Simulation summary

Formula	Symmetry	Theory	Result
YMgAl	P63/mmc	r2SCAN	plasma frequency 3.01 eV; rms Fermi velocity 5.54 ×10⁵ m/s; resistivity times mean free path 34.6 ×10⁻¹⁶ Ω m²; lowest plasma frequency 2.85 eV; highest plasma frequency 3.31 eV; resistivity times mean free path along best axis 30.5 ×10⁻¹⁶ Ω m²
Ba3Pd2As2	Immm	r2SCAN+rVV10	interband ε2 (3 eV) 9.5; interband ε2 (5 eV) 5.4
Mg3Ni2Rh	P-3m1	r2SCAN	formation energy -0.25 eV/atom
orthorhombic TaOsTe<sub>4</sub>	Pmn2<sub>1</sub>, orthorhombic	r2SCAN+rVV10	volume 26.1 Å³/atom